Simulation summary

Q³ α-cristobalite SiO2(101) surface (4.9 SiOH nm⁻²), band of the Hf-O stretch of OH bonded to Hf (mixed with the bend of OH bonded to Hf; the 3rd highest in wavenumber of 3 such; 2 modes per cell) at the reacting site before the step Hf-O-H* + SiCl4 → Hf-O-SiCl3* + HCl (earlier: HfCl4 binds at O-H and loses Cl as HCl, then H2O replaces the grafted group's Cl with OH, releasing HCl (three times)), 1.6 nm² cell; rev-vdW-DF2 (remark: such values missed their lab check in r2SCAN+rVV10); harmonic wavenumber (intensity-weighted mean): 531 cm-1